| Crystal | Method | Hf-Br distance in the transition state (breaking bond) [Å] | Magnitude of the transition state's imaginary frequency (rigid slab) [cm-1] | Net Bader charge on the adsorbate in the transition state [e] | Zero-point correction to the forward barrier [eV] |
|---|---|---|---|---|---|
| Hf(NH3)Br* dissociation to Hf(NH3)* + Br* on the HfN(100) surface exposing both Hf and N | rev-vdW-DF2 | 3.59 | 37 | -0.21 | 0.00 |